Crystal & Case & Functional & Remark & Result \\
\hline
SiHCl3 on Rh(100) & - & optB88-vdW//rev-vdW-DF2 & the same calculation in rev-vdW-DF2 missed its lab check; some starts fell apart, so it may be short-lived & adsorption energy E_ads (negative = bound) -0.70 eV; E_f [HCl(g)/SiH4(g)/H2(g) reference] -3.20 eV \\
atomic N on bare m-WO3 (001) & coverage 0.92 per nm² & RPBE-D3//r2SCAN+rVV10 & not checked against measurements; at best metastable, as a reacted form is lower in r2SCAN+rVV10 & adsorption energy (negative if bound) -1.80 eV; energy of adsorption from half an isolated N2 molecule 3.26 eV \\
Mo(PF3)6 adsorbed on Si-terminated tetragonal MoSi2(112) precovered with 2.4 H per nm² & 1.65 nm² cell & RPBE//rev-vdW-DF2 & the same calculation in rev-vdW-DF2 missed its lab check on clean surfaces & adsorption energy E_ads (negative = bound) 0.39 eV; change in E_ads with respect to the pristine surface (positive = less strongly bound) 0.05 eV \\
Ta(NtBu)(NEt2)3 adsorbed on bare Si0.5Ge0.5(100), with buckled dimers (p(2×2)) & coverage 0.41 per nm², intact & rev-vdW-DF2//r2SCAN+rVV10 & the same calculation in r2SCAN+rVV10 missed its lab check; partly dissociated, with a bond stretched by over 18%; one random arrangement of the alloy & adsorption energy (negative if bound) -2.19 eV \\
Zn(C2H5)2 adsorbed on Mo(110) precovered with 2.9 (CH3)3CN per nm² & 1.75 nm² cell & r2SCAN+rVV10//rev-vdW-DF2 & the same calculation in rev-vdW-DF2 missed its lab check on clean surfaces; an adsorbed state may be short-lived; only a state on top of the layer, and a chemisorbed one may have been missed; it may split as it lands & adsorption energy E_ads (negative = bound) -0.46 eV \\
Rh(CH2CHCH2)(CO)2 adsorbate on RhSi(011) in the MnP structure type (axis setting b < a < c), Si-terminated and precovered with 12.6 H atoms per nm² & 1.58 nm² cell & optB88-vdW//rev-vdW-DF2 & the same calculation in rev-vdW-DF2 missed its lab check on clean surfaces; the layer rearranges into a higher form than its reference, and a lower one may exist & adsorption energy E_ads (negative = bound) -1.49 eV; change in E_ads with respect to the pristine surface (positive = less strongly bound) 1.24 eV \\
atomic I adsorbed on Al/Cu-terminated θ-CuAl2(101) & - & rev-vdW-DF2 & this method missed its lab check & adsorption energy E_ads (negative = bound) -2.86 eV; formation energy w.r.t. HI(g) + H2(g) -1.73 eV \\
RuCp2 adsorbed on GaN(0001), with H on three in four of the top Ga atoms & coverage 0.95 per nm², intact & rev-vdW-DF2//r2SCAN+rVV10 & not checked against measurements; the slab has an unscreened polarization field; a bond of the surface opens & adsorption energy (negative if bound) -0.71 eV \\